Calculated properties

Q: What does PBEsol give for TiNi4 in R-3m?
A: The mean density of states in a window of roughly ±0.2 eV centred on E_F is 1.463 states/eV per atom, the spin polarization near the Fermi level is -51.57 %, the Hill shear modulus is 67.90 GPa, the Young's modulus (Voigt–Reuss–Hill average) is 182.3 GPa, the elastic stiffness c11 is 297.5 GPa and the elastic stiffness c12 is 129.4 GPa.

Q: What does r2SCAN give for BiTaO₄ in I4₁/amd, #141?
A: The reciprocal of the direction-averaged inverse hole effective mass is 0.746 m₀, the Hill shear modulus is 35.76 GPa, the Young's modulus (Voigt–Reuss–Hill average) is 98.12 GPa, the elastic stiffness c11 is 221.0 GPa and the elastic stiffness c12 is 59.25 GPa.

Q: What does BLYP give for NbW₄Si₃C₈ in P3m1, #156 (remark: doubtful: it includes the strain energy of another functional's geometry)?
A: The formation enthalpy is 0.2 eV/atom.

Task: estimate the LDA result for ScHI₂ in R3m, #160 (+4.5% shear strain between [1-100] and [0001]) (remark: doubtful).
Answer: conduction-band effective mass 0.86 m₀

Q: What does PET-MAD-S 1.6 (machine-learned potential) give for Ca₄SrTe₅ in R-3m, #166?
A: The Hill shear modulus is 24.58 GPa, the Young's modulus (Voigt–Reuss–Hill average) is 61.08 GPa, the elastic stiffness c11 is 70.68 GPa, the elastic stiffness c12 is 21.23 GPa, the elastic stiffness c13 is 26.75 GPa and the elastic stiffness c33 is 64.73 GPa.

Task: estimate the r2SCAN+D3(BJ) result for CO₂ phase III (at 1 GPa).
Answer: theoretical smallest direct gap 8.002 eV

Q: What does BEEF-vdW give for Co₄ZnAl₃ in P4/mmm, #123?
A: The mean density of states in a window of roughly ±0.2 eV centred on E_F is 0.341 states/eV per atom.

Q: What does DD-RSH-CAM give for LiMgFeO₃ in Imm2, #44?
A: The maximum site-projected spin moment is 4.369 μB.